DFT results

CsLi2F3 (Cmcm, orthorhombic) by r2SCAN shifted to the HSE06 gap → refractive index at long wavelengths 1.42, electronic permittivity 2.02, refractive index at 589 nm 1.43, birefringence at long wavelengths 0.008, birefringence at 589 nm 0.008, Abbe number 90
BaAlSbS4 (P2_1/m, monoclinic) by HSE06 → theoretical band gap 3.09 eV
Ba3Rh2Au2 (C2/m) by r2SCAN → elastic constant (C46) -1.1 GPa
FeRh2Zn (P4/mmm, tetragonal) by r2SCAN → resistivity times mean free path along worst axis 26.1 ×10⁻¹⁶ Ω m², spin polarisation of current 41 %
Fe4Rh2Ir3 (C2/m, monoclinic) by r2SCAN → field gradient Vzz (Rh) 3.12 ×10²¹ V/m², field gradient's asymmetry (Rh) 0.67
Na6BiF12 (P-1, triclinic) by r2SCAN shifted to the HSE06 gap → refractive index at long wavelengths 1.50, electronic permittivity 2.24, refractive index at 589 nm 1.57, birefringence at long wavelengths 0.225, birefringence at 589 nm 0.376, onset of direct absorption at 1 per μm 2.82 eV
Ca8As5P (I-4, tetragonal) by r2SCAN+rVV10 → absorption of a small sphere in water (400 to 700 nm) 3.3 μm²/μm³, absorption of a small sphere in water (700 to 1350 nm) 16 μm²/μm³
H2I3 (Fdd2, orthorhombic) by r2SCAN+rVV10 → nearest neighbours (H–H) 0.75 Å, nearest neighbours (I–I) 2.97 Å
GdRh3Si2 (P6/mmm, hexagonal) by r2SCAN → interband ε2 (0.5 eV) 35, interband ε2 (0.75 eV) 37, interband ε2 (1 eV) 32, interband ε2 (1.25 eV) 25, interband ε2 (1.5 eV) 18, interband ε2 (2 eV) 18
YCuZn (Pnma, orthorhombic) by r2SCAN → states at the Fermi level 0.63 per eV per atom
Ca3Mg2Ag (P4/mmm, tetragonal) by r2SCAN → bulk modulus 30 GPa
Ag4Au3Ge (Immm) by r2SCAN → states at the Fermi level per eV per atom of its element (Ag 4d) 0.052, states at the Fermi level per eV per atom of its element (Au 5d) 0.087, states at the Fermi level per eV per atom of its element (Ge 4s) 0.088, states at the Fermi level per eV per atom of its element (Ge 4p) 0.64
SrNiSi2 (R-3m) by r2SCAN → states at the Fermi level per eV per atom of its element (Sr 4d) 0.37, states at the Fermi level per eV per atom of its element (Ni 3d) 0.22, states at the Fermi level per eV per atom of its element (Si 3p) 0.23
LaSc(PO4)2 (P-3m1, trigonal) by r2SCAN shifted to the HSE06 gap → refractive index at 589 nm (across c) 1.73, refractive index at 589 nm (along c) 1.77
K3Na3VBr8 (R-3m, rhombohedral) by r2SCAN+U+rVV10 → electron mass (in the ab plane) 1.7 m_e, electron mass (along c) 1.9 m_e
Y6P2TeSe3 (C2/m, monoclinic) by r2SCAN → bulk modulus 78 GPa